First-principles data

Σ5 (310)[001] symmetric tilt grain boundary in CsCl-type NiAl, strained perpendicular to the boundary plane at 0 K, in-plane lattice constants frozen, 112-site cell, smallest lateral dimension 5.7 Å, interboundary distance 13 Å, ENCUT 450 eV, strain from the clean-bicrystal length
functional: DFT (r2SCAN)
interatomic distance of the Ni-Ni pair the load elongates most, at 0% strain: 2.36 Å
largest void radius at 0% strain (measured to the nearest nucleus): 2.1 Å